Task: estimate the LDA result for TaVNi4 (Pmmn, no. 59).
Answer: average volume per atom 11.6 Å^3/atom

Q: What does SevenNet-l3i5 (machine-learned potential) give for Y2Mn3CoSi4 (P-4m2, no. 115)?
A: The c44 is 68.38 GPa, the Poisson's ratio (Voigt–Reuss–Hill average) is 0.292, the longitudinal sound velocity v_l (polycrystalline) is 6.253 km s⁻¹, the S-wave velocity of the polycrystalline material is 3.389 km s⁻¹ and the Debye temperature from elastic constants is 451.3 K.